First-principles data

Rb<sub>2</sub>AgIn<sub>7</sub> (space group P-4m2), (103) slab | DFT-r2SCAN | γ<sub>surf</sub> 0.5 J m-2
HfRh<sub>3</sub>Ge<sub>2</sub> (space group P6<sub>3</sub>/mmc), (0001) slab | DFT-r2SCAN | γ<sub>surf</sub> 1.6 J m-2
ScMoN2 (space group Pnma) | DFT-r2SCAN | formation energy per atom -1.4 eV per atom
LaRhGe<sub>3</sub> (space group I4mm), (112) slab | DFT-r2SCAN | γ<sub>surf</sub> 1.1 J m-2